## barium dicarbide (C2/m)
hybrid DFT (HSE06) results
mean Ba–neighbor distance (9 nearest neighbors): 3.100 Å